Calculated properties

Pt2PdNiGe4 (Pm) was studied in GGA-PBEsol, where its smallest first-neighbour distance of germanium equals 2.405 Å and its maximum first-shell Ge–neighbour separation r_max equals 2.885 Å.

Sn2Si3C4Ge (Cm) (biaxially strained by +2% in the (001) plane) was studied in r²SCAN (remark: doubtful: the k-mesh, or the interpolation on it, may be too coarse), where its smallest first-neighbour distance of germanium equals 2.275 Å and its maximum first-shell Ge–neighbour separation r_max equals 2.368 Å.

GeSi2O6 (C222) (-2% uniaxial strain along [001]) was studied in GGA-PBE (remark: doubtful), where its smallest first-neighbour distance of germanium equals 1.758 Å and its maximum first-shell Ge–neighbour separation r_max equals 1.758 Å.

Within GGA-PBE, ordered WGe0.5Si1.5 (Cm) is found to have a smallest first-neighbour distance of germanium of 2.641 Å and a maximum first-shell Ge–neighbour separation r_max of 2.696 Å.

PtCo3GeSi3 (Pm) was studied in GGA-PBE, where its smallest first-neighbour distance of germanium equals 2.357 Å and its maximum first-shell Ge–neighbour separation r_max equals 2.791 Å.

Within GGA-PBEsol, CoPd3GeSi3 (Pm) is found to have a smallest first-neighbour distance of germanium of 2.385 Å and a maximum first-shell Ge–neighbour separation r_max of 2.543 Å.

Within GGA-PBEsol, magnesium germanium nitride (MgGeN2) (R3m) (pressurized to 10 GPa) (remark: doubtful) is found to have a smallest first-neighbour distance of germanium of 1.757 Å and a maximum first-shell Ge–neighbour separation r_max of 1.757 Å.

Within GGA-PBE, IrCoGeSi (P2_1) is found to have a smallest first-neighbour distance of germanium of 2.374 Å and a maximum first-shell Ge–neighbour separation r_max of 3.005 Å.